Calculated properties

DFT-r2SCAN run on amorphous Ga-Zn oxide (Ga:Zn = 1:2), O atom (bonded to 1 Ga and 3 Zn; 2.89 Å from the defect) at an O vacancy (charge 0; the missing O was bonded to 1 Ga and 3 Zn; nearest metals Zn at 1.7 Å, Zn at 1.8 Å, Zn at 1.9 Å, Ga at 3.0 Å and Zn at 3.2 Å) (remark: not checked against measurements; a learned potential made the glass; includes a lasting rearrangement of the glass; with the core hole its sign may differ) finished: initial-state O 1s binding-energy shift (relative to its element's mean in the defect-free film) = -0.25 eV, initial-state O 1s binding-energy shift (relative to the same atom without the defect) = -0.25 eV
DD-PBE0 on r²SCAN geometries run on an extra Rh atom in amorphous Nb2O5, Fermi level at mid-gap (remark: not checked against measurements; a learned potential made the glass) finished: most stable charge state = 3 e
PBEsol on HSE06 geometries run on diamond (C), S on a lattice site adjacent to S on a lattice site, charge -1, spin 1/2, about Cs symmetry, nucleus: S with 5 C at 1.79 to 1.92 Å and 1 S at 2.35 Å, part of the defect, 2.35 Å from the atom with the most spin finished: quadrupole coupling eQVzz/h of ³³S = 14.5 MHz, net spin on the atom (in its Voronoi cell) = 0.026 electrons
RPBE run on interstitial C at the coincidence interface of Al-terminated θ-CuAl2(001) with N-terminated WC-type TaN(0001), one solute atom per 1.08 nm², matched at 3:15 surface cells, rotated by 15°, TaN strained by 0.1% and -3.7% (remark: the same calculation in r2SCAN missed its lab check; an idealized interface, with no sites tried inside the TaN; the fracture surfaces are metastable; the conductor would break within itself first) finished: Rice-Wang change in the work of separation per solute atom (negative if embrittling) (solute on the CuAl2 fracture surface) = -0.44 eV